Computed values

We ran DFT-HSE06 on TaO2Cl in Pnma and found that its calculated band gap is 3.95 eV.
When CoNi in R-3m (double counting: fixed, kelvin: 600) is calculated with PBEsol+DMFT at 600 K with a fixed double counting, paramagnetic, the paramagnet's gap by DMFT is 0.0 eV, the mass enhancement by DMFT is 2.2, the electronic heat capacity coefficient γ by DMFT, per formula unit is 29.9 mJ/(mol K²), the paramagnet's largest lasting local moment along one axis by DMFT is 0.8 μB and the largest instantaneous local moment along one axis by DMFT is 1.62 μB.
We ran DFT-r2SCAN on LiRhGeO4 in Imma and found that its density is 5.63 g/cm³, its energy above competing phases is -58 meV/atom and its cohesive energy is 4.86 eV/atom. Experiment gives LiRhGeO4 (spinel) a density of 5.55 g/cm³ (X-ray density).
When PrB2 in P6/mmm is calculated with DFT-PBE, the formation energy is -0.23 eV per atom.
When Au2MoO4 in I41/amd is calculated with DFT-PBE, the formation energy is -1.04 eV per atom.
When 2H-WS2 in P63/mmc is calculated with DFT-HSE06, the calculated least direct gap is 2.24 eV. As measured, it has a smallest direct gap of 2.0 eV (300 K, A exciton transition energy, exciton binding not added).
When NbTc2Si in Fm-3m is calculated with DFT-r2SCAN, the net magnetic moment is 0.00 μB per atom.
We ran r2SCANh on Sr2ZrTiO6 in I4/m and found that its formation energy is -3.53 eV per atom.
When BaHg2O2Cl2 in Cmmm is calculated with DFT-HSE06, the calculated band gap is 3.30 eV.
When YPtSn in P-62m is calculated with DFT-r2SCAN, the volume is 21.6 Å³ per atom.
When UOs3B2 in P6/mmm is calculated with DFT-PBE, the net magnetic moment is 0.00 μB per atom.
We ran r2SCAN+U on KMnBO3 in P213 and found that its gain of a spin spiral over the lowest collinear order is 4.3 meV per magnetic atom, its twist of the spin spiral is 169 ° per nm, its period of the spin spiral is 21 Å and its angle from collinear of the spiral's nearest spins that turn is 60 °.